DFT results

* freestanding (111)-oriented nonpolar Pbcn ZrO₂ thin film with a thickness of 5 cation layers, indices for (a, b, c) = (5.0, 5.6, 5.2) Å, 1 HF(ads) per 48 Å² on each side: r2SCAN+rVV10 (remark: not checked against measurements; the Pbcn crystal isn't quite a minimum; it may have no barrier to the lower form; only metastable) surface stress along the cell's 7.22 Å edge (positive if tensile) 1.37 N/m, surface stress perpendicular to the cell's 7.22 Å edge (positive if tensile) 1.63 N/m, magnitude of the shear surface stress along the cell's 7.22 Å edge 0.22 N/m